Simulation summary

| Formula | Symmetry | System | Functional | Remark | Result |
|---|---|---|---|---|---|
| fluorite-type Sn2Pt | - | - | BEEF-vdW | - | density of states N(E) averaged over approximately EF ± 0.4 eV 0.391 states/eV per atom |
| In6La5Sr | Immm | neutral La on the In site (LaIn) (next to 6 In, 6 La and 2 Sr), 24 atoms/cell | HSEsol | - | density of states N(E) averaged over approximately EF ± 0.4 eV 0.615 states/eV per atom |
| Fe5Ni3B4 | Amm2 | - | DFT-r2SCAN | - | density of states N(E) averaged over approximately EF ± 0.4 eV 0.569 states/eV per atom; degree of spin polarisation around EF -36.56 %; max. atomic spin moment ms 2.437 μ_B |
| Pd4Ti3 | R-3 | - | HSEsol | - | density of states N(E) averaged over approximately EF ± 0.4 eV 0.585 states/eV per atom |
| Sn3Ag7Pd5Sb | Pm | substitutional Pb on the Ag site (PbAg) (site 6 of 7), 1 of 14 replaced | SOGGA | - | density of states N(E) averaged over approximately EF ± 0.4 eV 0.378 states/eV per atom |
| CuPt2W | P4/mmm | - | N12 | - | density of states N(E) averaged over approximately EF ± 0.4 eV 0.509 states/eV per atom |
| Ta3WC3 | R3m | neutral W interstitial, 28-atom cell | DFT (LDA) | - | density of states N(E) averaged over approximately EF ± 0.4 eV 0.393 states/eV per atom |
| AlZn3 | P4/mmm | substitutional Ni on the Zn site (NiZn) (next to 4 Al and 8 Zn), 1 of 24 replaced | DFT-r2SCAN | - | density of states N(E) averaged over approximately EF ± 0.4 eV 0.269 states/eV per atom |
| Sb3Se4 | R-3m | neutral Se vacancy (6-fold site), 49-atom cell | r2SCAN+D3(BJ) | - | density of states N(E) averaged over approximately EF ± 0.4 eV 0.239 states/eV per atom |
| YPtPdIn | F-43m | Cu substituting for Pt, 1 in 8 | HSE12s | - | density of states N(E) averaged over approximately EF ± 0.4 eV 0.404 states/eV per atom |
| Al8V4Sc | I4/mmm | neutral Sc on the vanadium site (Sc_{V}), 26 atoms/cell | mTASK | doubtful: the cells may be in different spin or electronic states, so their differences needn't come from the stated change | density of states N(E) averaged over approximately EF ± 0.4 eV 0.453 states/eV per atom |
| Ga6Ti | P6_3/mmc | substitutional Nb on the Ti site (NbTi), 1 of 6 replaced | r2SCAN+D3(BJ)-ATM | - | density of states N(E) averaged over approximately EF ± 0.4 eV 0.383 states/eV per atom |
| SnGe5C2 | P1 | - | DFT (LDA) | - | density of states N(E) averaged over approximately EF ± 0.4 eV 0.064 states/eV per atom |
| Pd6Sr2BSi | R-3m | substitutional La on the Sr site (LaSr), 1 of 8 replaced | DFT-PBEsol | - | density of states N(E) averaged over approximately EF ± 0.4 eV 0.396 states/eV per atom |
| NiHf2P | P-1 | substitutional Se on the P site (SeP), 1 of 8 replaced | BEEF-vdW | - | density of states N(E) averaged over approximately EF ± 0.4 eV 0.640 states/eV per atom |
| GaPd4La | Cmmm | substitutional Pb on the Ga site (PbGa), 1 of 6 replaced | r2SCAN-L | - | density of states N(E) averaged over approximately EF ± 0.4 eV 0.383 states/eV per atom |